We ran r2SCAN shifted to the HSE06 gap on LaAgOSe (P4/nmm) and found that its n_∞ is 2.56, its electronic contribution to the dielectric constant is 6.54, its refractive index at 589 nm is 2.79, its long-wavelength birefringence is 0.023, its optical anisotropy Δn (589 nm) is 0.026 and its direct optical absorption onset E_onset at 1 μm⁻¹ is 2.22 eV. We ran r2SCAN+U shifted to the HSE06 gap on monoclinic FeLi2O2 (No. 12) and found that its n_∞ is 1.87, its electronic contribution to the dielectric constant is 3.50, its refractive index at 589 nm is 1.91, its long-wavelength birefringence is 0.035, its optical anisotropy Δn (589 nm) is 0.038 and its Abbe no. is 30.